First-principles data

r2SCAN predicts that ZnTa2O6 [Imm2] (remark: doubtful) has an electron effective mass of 0.80 electron masses. r2SCAN gives the (110) surface of Sc2RuPd [P4/mmm] (4.6 Å film) a density of states within about 0.2 eV of the Fermi level of 0.484 states/eV per atom. HSE06 gives a neutral vacancy on the As sublattice (V$_{As}$) (8-fold site) in K$_7$TaAs$_4$ [Pmn2$_1$] (24-atom simulation cell, with respect to the elemental phases) a formation energy of 3.47 eV. HSE06+D3(BJ) gives a sheet of CrTe2I [C2/m] (1 layer) (remark: doubtful) an electron effective mass of 0.73 electron masses. PBEsol gives Ba$_3$Sr$_3$Sn$_2$O$_2$ [R-3m] a shear modulus (Hill average) of 33.21 GPa, a Young's modulus (Hill average) of 79.87 GPa, an elastic constant C11 of 89.78 GPa, an elastic constant C12 of 22.33 GPa, an elastic constant C13 of 22.12 GPa and an elastic constant C33 of 90.20 GPa. PBEsol gives Sc3Ag3Te2Se4 [C2/m] (remark: doubtful: the gap is so narrow that the bands may be inverted) an electron effective mass of 0.44 electron masses. r2SCAN predicts that a neutral Ga vacancy in Pd4GaAl3 [R3] (32-atom cell, from the pure elements) has a formation energy of 2.24 eV. HSE06 predicts that a Si-for-Ge substitution (Si$_{Ge}$) in Y$_3$NiAl$_3$Ge$_2$ [P31m] (1-in-6 replacement) has a density of states within about 0.4 eV of the Fermi level of 0.374 states/eV per atom.